{"formula": "Rh", "sg": "Fm-3m, cubic", "case": "randomly distributed substitutional As on Rh sites, 2.9 per 100 lattice sites", "xc": "DFT (PBEsol)", "typical As–As NN distance [Å]": 4.18, "typical shortest As–Rh distance for each As atom [Å]": 2.62, "typical Rh–Rh NN distance [Å]": 2.66}